Computed values

AlN (wurtzite), B content 16.7% of cation sites ((0001) film, biaxial strain ε = 0%, one Al40B8N48 quasirandom cell, no domain walls) was studied in r2SCAN (remark: not checked against measurements), where its piezoelectric stress constant e33 equals 1.11 C/m2, its piezoelectric stress constant e31 equals -0.43 C/m2, its piezoelectric stress constant e15 equals -0.11 C/m2 and its effective thin-film piezoelectric coefficient e31,f equals -0.75 C/m2.

Be-substituted wurtzite AlN, 18.8% on cation sites, with 6.25% of N sites vacant to compensate (stress-free, Al39Be9N45 SQS supercell, one configuration, monodomain) was studied in r2SCAN (remark: not checked against measurements), where its piezoelectric stress constant e33 equals 1.34 C/m2, its piezoelectric stress constant e31 equals -0.48 C/m2, its piezoelectric stress constant e15 equals -0.23 C/m2 and its effective thin-film piezoelectric coefficient e31,f equals -0.89 C/m2.